Computed values

* orthorhombic KNbO3, (100) slab, terminated by a half-occupied layer of KO, with NbO2 beneath: r2SCAN filled surface states above valence top 0.15 eV, tensile surface stress averaged over directions 2.7 N/m
* monoclinic Bi3AuO6 [P2/m, #10], (10-1) slab, terminated by a half-occupied layer of Bi, with 2 O beneath: r2SCAN filled surface states above valence top 0.10 eV, tensile surface stress averaged over directions 0.2 N/m
* hexagonal La3CuSiS7 [P6_3, #173], (11-20) slab, terminated by a half-occupied layer of Cu2Si2S2, with 2 S beneath: r2SCAN filled surface states above valence top 0.16 eV, tensile surface stress averaged over directions 0.7 N/m
* Sr2YNbO6 [P21/c], (10-1) surface, ending in O over O and O: r2SCAN filled surface states above valence top 0.45 eV, tensile surface stress averaged over directions 1.6 N/m
* cubic double perovskite Sr2CrTaO6, (110) slab, terminated by a half-occupied layer of O, with Sr2CrTaO2 beneath: r2SCAN+U filled surface states above valence top 0.55 eV, tensile surface stress averaged over directions 0.7 N/m
* hexagonal LaTa7O19 [P-6c2, #188], (0001) slab, terminated by a half-occupied layer of O, with O beneath: r2SCAN filled surface states above valence top 0.76 eV, tensile surface stress averaged over directions 2.1 N/m
* BaZn(CO3)F2 [P63/m], (10-10) surface, ending in half a plane of Ba over O: r2SCAN filled surface states above valence top 0.80 eV, empty surface states below conduction bottom 0.37 eV, tensile surface stress averaged over directions 0.1 N/m
* Sr(NO3)2 [Pa-3], (100) surface, ending in 2 O over N, O, Sr, O, N and O: r2SCAN filled surface states above valence top 0.69 eV, tensile surface stress averaged over directions 0.5 N/m
* orthorhombic Ba3Sc(CO3)F7 [Cmcm, #63], (221) slab, F-terminated, with O beneath: r2SCAN filled surface states above valence top 0.64 eV, tensile surface stress averaged over directions 0.6 N/m
* Ba2CaTe3 [P-3m1], (10-10) surface, ending in BaTe over CaTe: r2SCAN+rVV10 filled surface states above valence top 0.61 eV, tensile surface stress averaged over directions 0.4 N/m
* Ba2NdRuO6 [C2/m], (001) surface, ending in half a plane of Nd over O: r2SCAN (remark: 4f levels left out) filled surface states above valence top 0.25 eV, tensile surface stress averaged over directions 1.1 N/m
* monoclinic MgV2O6 [C2/c, #15], (100) slab, O-terminated, with O, V and O beneath: r2SCAN filled surface states above valence top 1.03 eV, tensile surface stress averaged over directions 0.1 N/m
* cavoite (CaV3O7), (100) slab, Ca-terminated, with 2 O, O and 2 V beneath: r2SCAN+U filled surface states above valence top 0.19 eV, empty surface states below conduction bottom 0.69 eV, tensile surface stress averaged over directions -0.3 N/m
* NiC2O4 [P21/c], (001) surface, ending in O over O and C: r2SCAN+U filled surface states above valence top 0.23 eV, empty surface states below conduction bottom 0.10 eV, tensile surface stress averaged over directions 0.8 N/m
* Cs2MnSnTe4 [Fddd], (010) surface, ending in 2 Te over Cs2MnSn: r2SCAN+rVV10 filled surface states above valence top 0.34 eV, tensile surface stress averaged over directions -0.2 N/m
* monoclinic NaCu2(SeO4)2(OH)2 [C2/m, #12], (20-1) slab, O-terminated, with O, Se and H beneath: r2SCAN filled surface states above valence top 0.14 eV, tensile surface stress averaged over directions 0.4 N/m
* triclinic C26H20N4O18Tb2 [P-1, #2], (001) slab, terminated by O (out of HO), with HN (out of H2N), H (out of H2N), C, C, H (out of HO) and C beneath: r2SCAN+rVV10 (remark: 4f levels left out) filled surface states above valence top 1.07 eV, tensile surface stress averaged over directions 0.2 N/m
* rhombohedral Na2Mn3Cl8 [R-3m, #166], (11-23) slab, terminated by 0.5 Cl (out of 2 Cl), with a half-occupied layer of Mn, 1.5 Cl (out of 2 Cl) and Cl beneath: r2SCAN+U filled surface states above valence top 0.37 eV, tensile surface stress averaged over directions 0.2 N/m
* perovskite YGaO3, (110) slab, O-terminated, with a half-occupied layer of O and Y beneath: r2SCAN filled surface states above valence top 0.64 eV, empty surface states below conduction bottom 0.36 eV, tensile surface stress averaged over directions -0.2 N/m
* Ba5V3O12F [P63/m], (0001) surface, ending in half a plane of Ba over 3 O: r2SCAN filled surface states above valence top 0.16 eV, tensile surface stress averaged over directions 0.2 N/m
* monoclinic KB5O7(OH)2·H2O [P2_1/c, #14], (001) slab, H-terminated, with O (out of B2O), O2H (out of O3H), a half-occupied layer of O, O (out of O3H), B, B (out of BO), 2 B and O beneath: r2SCAN+rVV10 filled surface states above valence top 0.43 eV, empty surface states below conduction bottom 0.18 eV, tensile surface stress averaged over directions 0.1 N/m
* AgAlGe2O6 [C2/c], (110) surface, ending in O over Ag: r2SCAN filled surface states above valence top 0.85 eV, empty surface states below conduction bottom 0.12 eV, tensile surface stress averaged over directions 1.8 N/m
* monoclinic ordered Mg0.8Zn0.2O [C2/m, #12], (201) slab, terminated by a half-occupied layer of Zn, with O beneath: r2SCAN filled surface states above valence top 0.11 eV, empty surface states below conduction bottom 1.50 eV, tensile surface stress averaged over directions 1.7 N/m
* monoclinic UO2(IO3)2 [P2_1/c, #14], (011) slab, I-terminated, with O beneath: r2SCAN filled surface states above valence top 0.45 eV, empty surface states below conduction bottom 0.12 eV, tensile surface stress averaged over directions -0.2 N/m
* orthorhombic SeO2 [P2_12_12_1, #19], (001) slab, O-terminated, with Se beneath: r2SCAN+rVV10 filled surface states above valence top 0.49 eV, tensile surface stress averaged over directions 0.5 N/m
* rhombohedral Ba3GdInS6 [R-3c, #167], (05-54) slab, S-terminated, with S and S beneath: r2SCAN+rVV10 filled surface states above valence top 0.60 eV, empty surface states below conduction bottom 0.22 eV, tensile surface stress averaged over directions 0.5 N/m
* monoclinic RbGaCr2O8 [C2/m, #12], (100) slab, O-terminated, with O beneath: r2SCAN filled surface states above valence top 0.50 eV, tensile surface stress averaged over directions 0.4 N/m
* rhombohedral Ba2La2CoTe2O12 [R-3, #148], (01-15) slab, LaO2-terminated, with Ba beneath: r2SCAN+U filled surface states above valence top 0.17 eV, empty surface states below conduction bottom 1.47 eV, tensile surface stress averaged over directions 1.1 N/m
* orthorhombic Sr3CaCu4O8 [Pmmm, #47], (111) slab, terminated by a half-occupied layer of SrO, with CuO, SrO, CuO and CaO beneath: r2SCAN filled surface states above valence top 0.12 eV, tensile surface stress averaged over directions 0.4 N/m
* orthorhombic CsMn2V2O7Cl [Pma2, #28], (010) slab, terminated by a half-occupied layer of Mn2Cl2, with Cs beneath: r2SCAN+U filled surface states above valence top 0.48 eV, empty surface states below conduction bottom 0.30 eV, tensile surface stress averaged over directions -0.2 N/m
* monoclinic Ba5SrO6 [C2/m, #12], (010) slab, Ba2O2-terminated, with BaSrO2 beneath: r2SCAN filled surface states above valence top 0.14 eV, empty surface states below conduction bottom 0.38 eV, tensile surface stress averaged over directions 1.1 N/m
* orthorhombic ordered Ga0.25Al0.75N [Pmn2_1, #31], (110) slab, GaN-terminated, with AlN beneath: r2SCAN filled surface states above valence top 0.22 eV, empty surface states below conduction bottom 0.65 eV, tensile surface stress averaged over directions -1.1 N/m